Simulation summary

| Crystal | Space group | System | Theory | Remark | Result |
|---|---|---|---|---|---|
| C on Te's site beside a vacancy of Te across the layer in free-standing monolayer 2H-MoTe2 | - | - | r2SCAN+rVV10 | such values missed their lab check | E(+/0) - E_VBM -0.15 eV; E_CBM - E(+/0) 1.32 eV; Fermi-level position of the +1/0 charge-state transition, with the vacuum level as zero -5.23 eV; E(0/-) - E_VBM 1.02 eV; E_CBM - E(0/-) 0.15 eV; Fermi-level position of the 0/-1 charge-state transition, with the vacuum level as zero -4.05 eV |
| wurtzite beryllium oxide | - | point defect Ar_i | r2SCAN with HSE06 band edges | the carriers may be the host's own; a lower state may be missing; an unsure finite-size correction; the host's gap may be too narrow; the carriers probably lie mostly on the host's atoms; the guest may have taken a host atom's site | E(2+/0) - E_VBM 3.34 eV; E_CBM - E(2+/0) 6.23 eV |
| hexagonal lanthanum oxide | P-3m1, No. 164 | point defect C_La, net magnetization 1 μB (q = -2), 2 μB (q = -3), metastable geometry for q = -2 | DD-r2SCAN | one charge is never the lowest (negative U); the same atoms are lower as another defect | E(2-/3-) - E_VBM 3.92 eV; E_CBM - E(2-/3-) 2.11 eV |
| t-hafnium oxide | - | point defect Co_Hf | r2SCAN with HSE06 band edges | less sure for a partly filled d or f shell; the host's gap may be too narrow; this method missed its lab check | E(2-/4-) - E_VBM 5.11 eV; E_CBM - E(2-/4-) 1.25 eV |
| aluminum nitride | - | C_N–C_N center, lowest-energy configuration for each charge state | r²SCAN | the spin is unsure; not checked against measurements | E(2+/0) - E_VBM 0.78 eV; linear pressure coefficient of ε(+2/0) − E_VBM -18 meV/GPa; pressure coefficient of the energy separation from the (+2/0) level up to the CBM 60 meV/GPa |
| cubic Sc2O3 | Ia-3 | Na on Sc's site, on the 8a site with 6 O neighbours at a mean 2.12 Å | DD-RSH-CAM | the carriers may be the host's own; a charge may not be stable; the host's gap may be too wide | E(2+/0) - E_VBM 1.63 eV; E_CBM - E(2+/0) 5.65 eV |
| wurtzite GaN | P63mc | Ge on Ga's site next to interstitial N, in its lowest form at each charge | DD-r2SCAN | not checked against measurements | E(+/0) - E_VBM 2.06 eV; linear pressure coefficient of ε(+1/0) − E_VBM -2 meV/GPa; pressure coefficient of the energy separation from the (+1/0) level up to the CBM 40 meV/GPa |
| ordered In0.5Al0.5P | P-4m2, No. 115 | point defect Ca_In | r2SCAN with HSE06 band edges + a polaron self-interaction correction | may be too deep; this method missed its lab check | E(0/-) - E_VBM 0.35 eV; E_CBM - E(0/-) 1.92 eV |
| Co interstitial in a-As2Se3 | - | ensemble mean over amorphous models, lowest-energy site in each | DD-PBE0 on r2SCAN geometries | not checked against measurements; a learned potential made the glass; the guest binds to a flaw of the glass in some cells | E(2+/+) - E_VBM 0.43 eV; E(+/0) - E_VBM 0.73 eV; E(0/-) - E_VBM 1.14 eV |
| an extra Mo atom in amorphous La2Si2O7 | - | mean over cells' lowest sites | PBEsol on r2SCAN geometries | not checked against measurements; a learned potential made the glass | E(5+/4+) - E_VBM 1.90 eV; E(4+/3+) - E_VBM 2.60 eV; E(3+/2+) - E_VBM 3.04 eV; E(2+/+) - E_VBM 3.18 eV; E(+/0) - E_VBM 3.42 eV |
| ordered In0.25Al0.75As | P-43m, No. 215 | point defect Cr_i, chemically ordered alloy | r2SCAN with HSE06 band edges | a lower state may be missing; less sure for a partly filled d or f shell; a charge may not be stable | E(2+/+) - E_VBM 0.11 eV; E_CBM - E(2+/+) 2.04 eV |
| ordered AlSb0.75As0.25 | P-43m, No. 215 | point defect Pd_Al, chemically ordered alloy | DD-RSH-CAM | spin-orbit coupling matters here, and is left out; less sure for a partly filled d or f shell; a charge may not be stable | E(-/2-) - E_VBM 1.30 eV; E_CBM - E(-/2-) 0.17 eV |
| 4H-silicon carbide | - | Cl_C–Vac_Si center, at the h site of Si and the k site of C, spin moment 1 μB in charge state +2 and 2 μB in charge state +1 | DD-r2SCAN | the spin is unsure; may be a broken-symmetry spin state | E(2+/+) - E_VBM 1.07 eV; E_CBM - E(2+/+) 2.44 eV |
| beta-silicon nitride | P63/m, No. 176 | Al_Si–C_Si center, net magnetization 1 μB (q = 0), 0 μB (q = -1), metastable geometry for q = 0 | DD-r2SCAN | - | E(0/-) - E_VBM 1.45 eV; E_CBM - E(0/-) 5.50 eV |
| HfZrO4 | Pc | W on Hf's site next to interstitial H, net spin 2 μB at charge -1 and 1 μB at charge -2, in a metastable form at charge -1 | HISS | this method missed its lab check | E(-/2-) - E_VBM 5.34 eV; E_CBM - E(-/2-) 1.15 eV |
| 3R-molybdenum disulfide | R3m, No. 160 | point defect Ce_Mo | r2SCAN+rVV10 with HSE06 band edges | not converged with the cell's size; less sure for a partly filled d or f shell; a lower state may be missing; not checked against measurements | E(0/-) - E_VBM 0.10 eV; E_CBM - E(0/-) 1.32 eV |
| zinc selenide | - | point defect Vac_Se, net magnetization 0 μB (q = +2), 1 μB (q = +1) | DD-r2SCAN | one charge is never the lowest (negative U) | E(2+/+) - E_VBM 2.06 eV; E_CBM - E(2+/+) 0.75 eV |
| CuAu-I ordered InGaAs2 | P-4m2 | Re on Ga's site, net spin 1 μB at charge +1 and 0 μB at charge 0 | DD-r2SCAN | - | E(+/0) - E_VBM 0.46 eV; E_CBM - E(+/0) 0.19 eV |
| MgZnO2 | Pmc21 | K on Zn's site, an ordered alloy | HSE | the host's gap may be too narrow; not checked against measurements | E(+/0) - E_VBM 0.42 eV; E_CBM - E(+/0) 3.45 eV; E(0/-) - E_VBM 0.94 eV; E_CBM - E(0/-) 2.93 eV |
| Si2CN4 | Aea2 | La on C's site | G0W0@r2SCAN + r2SCAN relaxation energies | less sure for a partly filled d or f shell; the carriers may be the host's own; a charge may not be stable; the host's gap may be too narrow; not converged with the cell's size; not checked against measurements | E(-/2-) - E_VBM 5.66 eV |
| tetragonal zirconia | - | point defect Be_Zr | G0W0@r2SCAN + r2SCAN relaxation energies | the host's gap may be too narrow; the carriers probably lie mostly on the host's atoms; not converged with the cell's size; not checked against measurements | E(3+/2+) - E_VBM 1.10 eV; E(2+/2-) - E_VBM 1.70 eV |
| zinc-blende boron nitride | - | point defect Gd_B | DD-RSH-CAM | a charge may not be stable; 4f levels left out | E(2+/+) - E_VBM 0.09 eV; E_CBM - E(2+/+) 6.45 eV |
| alpha-Al2O3 | R-3c | La on Al's site next to Y on Al's site, in its lowest form at each charge | HSE | not checked against measurements | E(2+/+) - E_VBM 0.46 eV; linear pressure coefficient of ε(+2/+1) − E_VBM -9 meV/GPa; pressure coefficient of the energy separation from the (+2/+1) level up to the CBM 60 meV/GPa |
| β-Ga2O3 | C2/m | Ca on Ga's site next to Zn on Ga's site, in its lowest form at each charge | r²SCAN | the pair may not be bound; its two charges lie on unlike sites or axes; not checked against measurements | E(-/2-) - E_VBM 0.85 eV; linear pressure coefficient of ε(-1/-2) − E_VBM 6 meV/GPa; pressure coefficient of the energy separation from the (-1/-2) level up to the CBM 39 meV/GPa |
| an extra Ag atom in amorphous HfO2 | - | mean over cells' lowest sites | PBEsol on r2SCAN geometries | not checked against measurements; a learned potential made the glass; an electronic state is unsure | E(+/-) - E_VBM 2.74 eV |
| indium antimonide | - | point defect Se_Sb | DD-RSH-CAM + a hydrogenic model with r2SCAN's band mass | an unsure finite-size correction; spin-orbit coupling matters here, and is left out; this method missed its lab check | E(+/0) - E_VBM 0.44 eV; E_CBM - E(+/0) 0.00 eV |
| zinc-blende BP | F-43m | interstitial Pt | HSE | a lower state may be missing; spin-orbit coupling matters here, and is left out; less sure for a partly filled d or f shell; this method missed its lab check | E(+/0) - E_VBM 0.38 eV; E_CBM - E(+/0) 1.58 eV |
| CO on Se's site in free-standing monolayer 1T-PtSe2 | - | - | r2SCAN+rVV10 with spin–orbit coupling | such values missed their lab check | E(+/0) - E_VBM -0.13 eV; E_CBM - E(+/0) 1.52 eV; Fermi-level position of the +1/0 charge-state transition, with the vacuum level as zero -5.88 eV; E(0/-) - E_VBM 0.99 eV; E_CBM - E(0/-) 0.41 eV; Fermi-level position of the 0/-1 charge-state transition, with the vacuum level as zero -4.76 eV |
| cubic yttrium oxide | - | point defect Ni_Y, yttrium site having 6 oxygen neighbours, mean distance 2.28 Å, excess of spin-up over spin-down worth 1 μB at charge 0 and 2 μB at charge -1 | DD-r2SCAN | - | E(0/-) - E_VBM 1.68 eV; E_CBM - E(0/-) 5.14 eV |
| silicon | - | Au_Si–C_i center, net magnetization 1 μB (q = 0), 0 μB (q = -1) | HSE | the spin is unsure; the same atoms are lower as another defect; may be a broken-symmetry spin state | E(0/-) - E_VBM 0.59 eV; E_CBM - E(0/-) 0.55 eV |
| an extra Y atom in porous organosilicate glass (SiCOH) with two methyl groups to three Si | - | mean over cells' lowest sites | r²SCAN | not checked against measurements; the glass is a bond-switching model | E(2+/+) - E_VBM 1.08 eV; E(+/0) - E_VBM 4.85 eV |
| bixbyite indium oxide | Ia-3, No. 206 | point defect Zn_In, indium site having 6 oxygen neighbours, mean distance 2.19 Å, excess of spin-up over spin-down worth 2 μB at charge +1 and 1 μB at charge 0 | HISS | the same atoms are lower as another defect; this method missed its lab check | E(+/0) - E_VBM 1.02 eV; E_CBM - E(+/0) 2.53 eV |